First-principles data

DFT-PBEsol predicts that the (100) surface of Pb2SnSSe2 (space group Imm2) (8.4 Å film) has a theoretical Eg of 0.80 eV.